Simulation summary

r2SCAN predicts that Cd on Al's site in luzonite Ga3AlAs4 (space group P-43m) (an ordered alloy) has a nearest-neighbour distance dNN of Cd (neighbour: As), charge 0 of 2.57 angstrom, a displacement of Cd from the lattice site in charge state 0 of 0.03 angstrom, a nearest-neighbour distance dNN of Cd (neighbour: As), charge -1 of 2.58 angstrom and a displacement of Cd from the lattice site in charge state -1 of 0.01 angstrom.